Calculated properties

| crystal | symmetry | case | theory | remark | result |
|---|---|---|---|---|---|
| MnP-type NiSi (101) twin boundary with Ti in place of Si | - | 0.99 at/nm² of solute | r²SCAN | not checked against measurements; a lower structure may exist | E_seg at the most stable site vs. the same site type in bulk NiSi (negative if bound) -1.03 eV |
| rhodium aluminide | Pm-3m, No. 221 | vacancy-assisted Au migration, substitutional on the Rh site, paired with V_Rh | r²SCAN | not checked against measurements | solute–vacancy binding energy (positive = attractive) 0.42 eV |
| bare anatase-phase TiO2 (101) substrate | - | intact adsorbed HF, at a coverage of 0.86/nm² | r2SCAN on r2SCAN+rVV10 geometries | - | change in the vacuum energy level from the adsorbate-free to the adsorbate-covered surface 0.04 eV |
| OH-terminated amorphous SiO2 (4.1 OH nm⁻²) | - | band of the Si-O stretch of OH bonded to Si (mixed with the motion of the slab's own bonds; the lower in wavenumber of 2 such; 4 modes per cell) at the reacting site before the step O-H* + O-Ru(C5H5)* → (O)2Ru* + CpH (earlier: RuCp2 binds at O-H and loses Cp as CpH), A_cell = 1.5 nm² | r2SCAN+rVV10 | such values missed their lab check in r2SCAN+rVV10; one small patch, and a learned potential made the glass | lowest harmonic frequency in the band 909 cm^-1; harmonic wavenumber of the highest mode in the band 970 cm^-1; harmonic wavenumber for polarization perpendicular to the surface 956 cm^-1; harmonic vibrational wavenumber for polarisation in the surface plane 922 cm^-1 |